First-principles data

| Formula | System | Theory | Remark | Longest C–O bond in the adsorbed species [Å] |
|---|---|---|---|---|
| Co(CO)$_{4}$* on Si-terminated CoSi$_{2}$(111) precovered by CH$_{3}$* at 5.4 nm⁻² | 1.12 nm² surface supercell | rev-vdW-DF2 | the surface itself rearranges | 1.29 |